At the HSE06 on r2SCAN geometries level, an In atom (with a share of the trapped electrons; neighbours O at 2.12, 2.13, 2.21 and 2.27 Å; nearest metal In at 2.83 Å; 1.78 Å from the defect) at an O vacancy with one H 3.5 Å away (charge -1; as H on metal; the missing O was bonded to 3 In and 1 Ga; the metals nearest to the vacant site are In at 1.6 Å, In at 1.8 Å, In at 2.2 Å, Zn at 3.5 Å and Ga at 3.6 Å) in amorphous-phase InGaZnO4 (remark: such values missed their lab check, which had only other elements; a learned potential made the glass; metals trap two of the electrons, and in HSE06 such forms are almost never as stable as charge +1) shows a C_Q (e²qQ/h) of ¹¹⁵In of -139 MHz and a quadrupolar asymmetry parameter η_Q of 0.72. At the optB88-vdW//rev-vdW-DF2 level, the reaction Mo((CH3)3CN)2(N(CH3)2)2* → Mo((CH3)3CN)2(CH3NCH2)(N(CH3)2)* + H* on Mo(110) precovered with 2.3 (CH3)3CN per nm² (1.75 nm² cell) (remark: the same calculation in rev-vdW-DF2 missed its lab check on clean surfaces' barriers) shows an E_a from the adsorbed reactant of 0.67 eV. At the PBEsol on HSE06 geometries level, chlorine replacing oxygen adjacent to fluorine replacing oxygen (Cl_O–F_O) in monoclinic ZrO2 (charge +1, spin 1/2, on the O site with 3 Zr at a mean 2.09 Å and the O site with 3 Zr at a mean 2.09 Å, about C1 symmetry) shows an integrated spin density summed over all Cl sites of 0.02 electrons, an integrated spin density summed over all F sites of 0.03 electrons, an integrated spin density summed over all O sites of 0.27 electrons and an integrated spin density summed over all Zr sites of 0.68 electrons. At the r2SCAN meta-GGA level, a Ga atom (bonded to 4 O and 1 H; to 5 O without the defect; 1.89 Å from the defect) at an O vacancy holding one H (charge +1; as H on metal; the missing O was bonded to 1 In and 2 Ga; nearest metals Ga at 1.8 Å, Ga at 1.9 Å, In at 2.1 Å, Ga at 3.0 Å and Ga at 3.3 Å) in amorphous ternary oxide containing indium and gallium in a mole ratio of 1 to 2 (remark: such values missed their lab check; a learned potential made the glass) shows a nuclear quadrupole coupling constant C_Q of ⁷¹Ga of -18.0 MHz and a quadrupolar asymmetry parameter η_Q of 0.70. According to rev-vdW-DF2//r2SCAN+rVV10, the removal of one surface atom as SiCl3(g) on initially bare 4H-SiC(11-20) after adsorption of 18.6 Cl per nm² (1.07 nm² cell) (remark: not checked against measurements; a rebuilt layer, which a real surface needn't reach; an upper bound) has a ΔE_rem (minimum over sites found, any ligands supplied by the surface) of 0.84 eV. At the vdW-DF2 level, NH2 adsorbed on bare Ni(100) (coverage 1.04 per nm², intact) (remark: the same calculation in r2SCAN+rVV10 missed its lab check) shows an E_slab+ads − E_slab − E_ads,free of -2.86 eV. According to DD-PBE0 on HSE06 geometries, Sc on Hf's site next to a vacancy of O in monoclinic HfO2 (P21/c) (charge 0, spin 1/2, on the O site with 3 Hf at a mean 2.08 Å, about C1 symmetry, nucleus: Sc with 6 O at 2.05 to 2.23 Å, part of the defect, 4.1 Å from the atom with the most spin) (remark: not checked against measurements) has an eQV_zz/h at the ⁴⁵Sc nucleus of -28.9 MHz. At the HISS level, an In vacancy near the interface of Al2O3 on In-terminated InP(001) (3.5 Å into the InP from interface 1, the upper cation-terminated (001) face of InP against Al2O3, at a site bonded to 4 P) (remark: one site in one model; includes a wider rearrangement of the stack; the same calculation in HSE06 missed its lab check) shows a Hubbard U of the defect level, U_eff, with q = -2 as the middle charge state of -0.45 eV. According to dielectric-dependent range-separated hybrid r2SCAN, CH incorporated substitutionally on the sulfur sublattice of a free-standing GaS monolayer has a ground-state charge for electron chemical potential at midgap of -1 e, an upper limit of the stable charge-state range of 1 e and a stable charge state, min. of -1 e. According to r2SCAN+rVV10 on rescaled rev-vdW-DF2 geometries, the Rh_Si defect in the topmost plane of the Si-terminated (011) surface of IrSi (axes b < a < c) (remark: the same calculation in rev-vdW-DF2 missed its lab check on pure metals; reference state: a whole plane shifted sideways, so it may depend on the slab's size) has a ΔE_seg (this site minus the equivalent site at 4.5 Å depth) of -0.85 eV. According to ωB97M-V/SMD//B3LYP-D4, the aqueous cleavage of the Si-O bond of SiF2-O in the ring SiF2O(SiH2O)3 (a cluster model of SiO2) by H3PO4 (3 further explicit waters, etchant at 1 mol/L, associative path) (remark: this method missed its lab check) has a Gibbs free energy barrier at 25 °C (largest rise from the reactants or any preceding minimum) of 58.1 kJ/mol, a log10(k_Eyring/s⁻¹) per bond at 25 °C with 1 mol/L etchant of 2.6 and a decimal logarithm of the second-order Eyring rate coefficient per bond in dm³ mol⁻¹ s⁻¹ at 25 °C and infinite dilution of 2.6. At the r2SCAN meta-GGA level, an O atom (bonded to 1 In, 1 Ga and 1 Zn; to 2 In, 1 Ga and 1 Zn without the defect; 3.03 Å from the defect) at interstitial H (charge +1; as a hydroxyl; nearest metals Ga at 2.4 Å, In at 2.6 Å, Zn at 2.9 Å, In at 3.1 Å and In at 3.2 Å) in amorphous In-Ga-Zn-O (In:Ga:Zn = 5:1:6) (remark: such values missed their lab check; a learned potential made the glass) shows a ¹⁷O quadrupole coupling constant (C_Q) of -3.64 MHz and a quadrupolar asymmetry parameter η_Q of 0.79.